Simulation summary

Compound; Space group; Case; Method; Remark; Result
FeCoPt4Ni2; No. 47; m/n superlattice, m = 1, n = 1; PBEsol; -; "density of states N(E) averaged over approximately EF ± 0.4 eV 1.171 states/eV per atom; electron spin polarization in an energy window around EF -31.63 %; largest single-site spin moment (m_max) 2.968 μ_B"
AlGaNP; Pm; 1 + 1 superlattice; LDA; doubtful: it includes the strain energy of another functional's geometry; E_form -0.64 eV/atom
CdSc2Se4; -; sheet, two layers, parallel, Se over a deeper Se; GLLB-SC; -; theoretical Eg (direct) 2.533 eV
VW; Pm-3m; 1 + 1 superlattice; PBEsol; -; mean atomic volume 14.1 A^3/atom